Simulation summary

According to r²SCAN+D3(BJ), a 2D form of Li2SeI6 (space group R-3) (number of layers: 1) has an ionization potential of 6.6 eV. At the DFT (PBEsol) level, the (0 1 0) face of PbCd2Se3 (space group C2/c) (film thickness 18.5 Å) shows an ionization potential of 4.6 eV. According to DFT (r2SCAN), the (1 0 0) face of KNOF2 (space group Pnma) (film thickness 10.3 Å) has an ionization potential of 7.1 eV. At the TM level, the (11-20) surface of SrAuAs (space group P63/mmc) (8.9 Å film) shows an ionization potential of 3.7 eV. According to BLYP, the (001) surface of CsO4Br (space group I41/amd) (11.1 Å film) has an ionization potential of 7.1 eV. According to hybrid DFT (HSE06), the (11-20) face of MgPbSSe (space group P-6m2) (film thickness 10.0 Å) has an ionization potential of 5.5 eV. According to r²SCAN+D3(BJ), a sheet of HfZrS2Se2 (space group Cm) (1 layer) has an ionization potential of 6.2 eV. According to DFT (r2SCAN), the (11-20) surface of delafossite ScCuO2 (space group R-3m) (9.6 Å film) has an ionization potential of 4.3 eV.